Calculated properties

Au at the Σ5 (310)[001] symmetric tilt grain boundary in fcc Cu, substituting for Cu 1.6 Å from the boundary plane, one solute atom per 0.81 nm² / DFT-r2SCAN (remark: this method missed its lab check) / solute segregation energy, referenced to a substitutional site in bulk Cu (negative values favour segregation): -0.19 eV